DFT results

## Pb4 S5 Sn1(110) (I4/m), d_slab = 13.1 Å
DFT-HSE06 results
ionization energy: 4.71 eV

## Zr6BI12 (R-3), Hf substituting for Zr, 1 in 12
DFT-r2SCAN results
unit cell dimension a: 14.83 Å
c lattice constant: 10.25 Å
mean separation between the doped site and its nearest neighbour (NN): 2.286 Å
relative change in volume per atom: -0.034 %

## Ba1 Ru1 Y3(001) (Pmma), d_slab = 13.3 Å
BLYP results
electronic DOS in a window of about ±0.2 eV centered on the Fermi energy: 1.147 states/eV per atom

## Ge3 Ru1 Sr1 (I4mm)
DFT-r2SCAN results
unit cell dimension a: 4.477 Å
c lattice constant: 10.13 Å
crystallographic density Dx: 6.650 g/cc
nearest-neighbor distance averaged over all atoms: 2.592 Å
separation of the closest pair of atoms: 2.379 Å